Computed values

rutile (O₂Ti), nearest-neighbor Hᵢ–Hᵢ pair, charge +1, spin 1/2, about C1 symmetry, nucleus: Ti with 6 O at 1.99 to 2.04 Å, with the most spin | r2SCAN on HSE06 geometries (remark: hardly checked against measurements for such a metal; this charge is never the stable one; much of the isotropic part may be the PAW potential's error; the orbital term is left out, and may be large; in a test radical the isotropic part was over 25% off the all-electron value) | ⁴⁷Ti Fermi contact term a_iso: 8.79 MHz
c-Si, Tiᵢ defect, charge +2, spin 1, about C3v symmetry, nucleus: Ti with 10 Si at 2.48 to 2.81 Å, part of the defect and with the most spin | PBEsol on HSE06 geometries (remark: transition-metal guests' couplings missed their lab check; much of the isotropic part may be the PAW potential's error; the orbital term is left out, and may be large) | ⁴⁷Ti Fermi contact term a_iso: 9.82 MHz
sinoite (N₂OSi₂), Ti_Si defect, charge -2, spin 1, about C1 symmetry, nucleus: Ti with 1 O at 1.91 Å and 3 N at 2.05 to 2.08 Å, part of the defect and with the most spin | PBEsol on HSE06 geometries (remark: transition-metal guests' couplings missed their lab check; this charge is never the stable one; the ground state is unsure; much of the isotropic part may be the PAW potential's error; the orbital term is left out, and may be large) | ⁴⁷Ti Fermi contact term a_iso: 20.8 MHz
4H-SiC (P63mc), Ti on Si's site, 4H polytype, charge -1, spin 1/2, on the quasi-cubic site of Si, about C1 symmetry, nucleus: Ti with 4 C at 2.02 to 2.12 Å, part of the defect and with the most spin | HSE06 hybrid DFT (remark: transition-metal guests' couplings missed their lab check; not fully relaxed; sensitive to the k-mesh; much of the isotropic part may be the PAW potential's error; the orbital term is left out, and may be large) | ⁴⁷Ti Fermi contact term a_iso: 28.9 MHz
monoclinic ordered Hf₀.₅Zr₀.₅O₂ (#7), Ti_Hf defect, polar orthorhombic phase, Hf and Zr in alternate (001) planes, charge -1, spin 1/2, about C1 symmetry, nucleus: Ti with 7 O at 2.03 to 2.42 Å, part of the defect and with the most spin | r2SCAN on HSE06 geometries (remark: transition-metal guests' couplings missed their lab check; much of the isotropic part may be the PAW potential's error; the orbital term is left out, and may be large; in a test radical the isotropic part was over 25% off the all-electron value) | ⁴⁷Ti Fermi contact term a_iso: 23.7 MHz
monoclinic HfO2 (P21/c), Ti on Hf's site, charge -1, spin 1/2, about C1 symmetry, nucleus: Ti with 7 O at 2.03 to 2.32 Å, part of the defect and with the most spin | DD-PBE0 on HSE06 geometries (remark: transition-metal guests' couplings missed their lab check; much of the isotropic part may be the PAW potential's error; the orbital term is left out, and may be large) | ⁴⁷Ti Fermi contact term a_iso: 42.4 MHz
bixbyite In2O3 (Ia-3), Ti on In's site next to a vacancy of In, charge -1, spin 1/2, on the In site with 6 O at a mean 2.18 Å and the In site with 6 O at a mean 2.19 Å, about C1 symmetry, nucleus: Ti with 6 O at 1.82 to 2.22 Å, part of the defect, 5.28 Å from the atom with the most spin | r2SCAN on HSE06 geometries (remark: transition-metal guests' couplings missed their lab check; this charge is never the stable one; in a test radical the isotropic part was over 25% off the all-electron value) | ⁴⁷Ti Fermi contact term a_iso: 0.06 MHz | A_dip(⁴⁷Ti) (A∥ = A_iso + 2A_dip): -0.03 MHz
tetragonal SrTiO3 (I4/mcm), Al on Ti's site, charge +1, spin 1, about C1 symmetry, nucleus: Ti with 6 O at 1.84 to 2.14 Å, 2.14 Å from the atom with the most spin, mean of 2 alike | r2SCAN on HSE06 geometries (remark: some of the distortion may be the host's own; in a test radical the isotropic part was over 25% off the all-electron value) | ⁴⁷Ti Fermi contact term a_iso: 1.56 MHz | A_dip(⁴⁷Ti) (A∥ = A_iso + 2A_dip): -0.08 MHz